DFT results

## InGaZnO4 in the amorphous phase, O atom (bonded to 2 In, 1 Ga and 1 Zn; 3.98 Å from the defect) at an O vacancy (charge 0; the missing O was bonded to 2 In, 1 Ga and 1 Zn; nearest metals In at 1.9 Å, Zn at 2.0 Å, Ga at 2.0 Å, In at 2.1 Å and Zn at 3.3 Å)
r²SCAN results
remark: not checked against measurements; a learned potential made the glass; with the core hole its sign may differ
initial-state O 1s binding energy relative to the average for oxygen in the defect-free film: 0.31 eV
initial-state ΔBE(O 1s) vs. the same atom without the defect: 0.11 eV